First-principles data

Pb3ZrHfTiO9 (Pm, monoclinic) by optB86b-vdW (remark: doubtful: it includes the strain energy of another functional's geometry) → formation energy referenced to the Pm phases of Pb3ZrTi2O9 and Pb3ZrHf2O9 1.274 meV/atom